{"compound": "Y5Al3C4", "space_group": "P4/mbm, No. 127", "method": "r2SCAN", "highest lattice vibrational frequency [cm-1]": 594, "average phonon wavenumber [cm-1]": 290, "θD (from mean phonon frequency) [K]": 556, "largest frequency gap in the phonon band structure [cm-1]": 71, "zero-point vibrational energy [meV atom⁻¹]": 53.9, "specific heat at constant volume at 298 K [kJ/(kg K)]": 0.434}
{"compound": "copper(II) chloroaluminate (CuAl2Cl8)", "space_group": "P2_1/c, No. 14", "method": "r²SCAN+rVV10", "highest lattice vibrational frequency [cm-1]": 584, "highest long-wavelength LO phonon frequency ωLO [cm-1]": 584, "average phonon wavenumber [cm-1]": 207, "θD (from mean phonon frequency) [K]": 398, "largest frequency gap in the phonon band structure [cm-1]": 63, "zero-point vibrational energy [meV atom⁻¹]": 38.6}
{"compound": "Ag2Ga2GeO6", "space_group": "C2/m, No. 12", "method": "r2SCAN", "highest lattice vibrational frequency [cm-1]": 705, "highest long-wavelength LO phonon frequency ωLO [cm-1]": 705, "average phonon wavenumber [cm-1]": 356, "θD (from mean phonon frequency) [K]": 682, "largest frequency gap in the phonon band structure [cm-1]": 0, "zero-point vibrational energy [meV atom⁻¹]": 66.1}
{"compound": "hexagonal diiron phosphide", "method": "r2SCAN", "highest lattice vibrational frequency [cm-1]": 468, "average phonon wavenumber [cm-1]": 253, "θD (from mean phonon frequency) [K]": 486, "largest frequency gap in the phonon band structure [cm-1]": 13, "zero-point vibrational energy [meV atom⁻¹]": 47.1, "specific heat at constant volume at 298 K [kJ/(kg K)]": 0.457}